Sc₃InY₂O₆ [C2/m] by AM05 (remark: doubtful: it includes the strain energy of another functional's geometry) → ΔH_mix relative to YScO₂ (R3̄m) and InScO₂ (R3̄m) 25.40 meV/atom